Simulation summary

compound, space group, method, remark, mixing enthalpy with respect to P63/m Si3P4 and P63/m Ge3P4 [meV/atom]
ordered Si0.5Ge2.5P4, "Pm, no. 6", optB86b-vdW, doubtful: it includes the strain energy of another functional's geometry, 5.303
Si2GeP4, "P21/m, no. 11", DFT-r2SCAN, doubtful: it includes the strain energy of another functional's geometry, 6.370